First-principles data

According to PBE, Mg2FeB6 [C2/m, #12] has an average of the 12 shortest interatomic distances from the Fe site of 2.402 Å. According to PBE, FePtNi2 [C2/m] has an average of the 12 shortest interatomic distances from the Fe site of 2.598 Å.